{"formula": "Ca5BaO6", "sg": "C2/m", "case": "(001) plane strained biaxially by +3%", "xc": "DFT-PBEsol", "energy relative to the unstrained cell [meV/atom]": 15.84, "mean in-plane stress, positive in tension [GPa]": 5.708}
{"formula": "CoTa8", "sg": "I4/mmm", "xc": "DFT-PBEsol", "bulk modulus [GPa]": 213}
{"formula": "Pb2TeSe", "sg": "P4/mmm", "xc": "WC", "density of states within about 0.2 eV of the Fermi level [states/eV per atom]": 0.712}
{"formula": "Ba3Al2In4", "sg": "C2/m", "xc": "DFT (r2SCAN)", "volume [Å³ per atom]": 32.5}
{"formula": "Ti2TaMoCu2", "sg": "P4mm", "xc": "DFT (r2SCAN)", "volume [Å³ per atom]": 14.9}
{"formula": "RhCoMo4", "sg": "F-43m", "xc": "DFT-PBEsol", "lowest optical phonon at the zone centre (negative if imaginary) [cm⁻¹]": 72.25}
{"formula": "TaHfSTe3", "sg": "P3m1", "xc": "r2SCAN+D3(BJ)", "density of states within about 0.2 eV of the Fermi level [states/eV per atom]": 0.575}
{"formula": "Pd7V3", "sg": "C2/m", "case": "AFM stacking of FM (010) layers", "xc": "DFT-PBEsol", "density of states within about 0.4 eV of the Fermi level [states/eV per atom]": 1.125, "largest spin moment on one atom [μB]": 0.739, "energy relative to the ferromagnetic start [meV per V atom]": -3.60}